[r2SCAN meta-GGA] NiPt₂CoSi₄ (space group #6), Pd-for-Ni substitution, 1 in every 4 substituted: density of electronic states g(E) within roughly 0.4 eV on either side of the Fermi level = 0.275 states/eV per atom
[r2SCAN meta-GGA] Al₂NiCo (space group #225), Fe-for-Co substitution, 1 in every 8 substituted: density of electronic states g(E) within roughly 0.4 eV on either side of the Fermi level = 0.269 states/eV per atom, degree of spin polarisation around E_F = 22.82 %, cell spin magnetic moment = 9.45 Bohr magnetons, largest local magnetic moment (spin contribution) = 1.111 Bohr magnetons
[r2SCAN meta-GGA] Bi2SbSe3 (space group P-3m1), Pb substituting for Sb, 1 in 4: density of electronic states g(E) within roughly 0.4 eV on either side of the Fermi level = 0.510 states/eV per atom
[GGA-PBEsol] ordered WGe₀.₈Si₁.₂ (space group #1): density of electronic states g(E) within roughly 0.4 eV on either side of the Fermi level = 0.181 states/eV per atom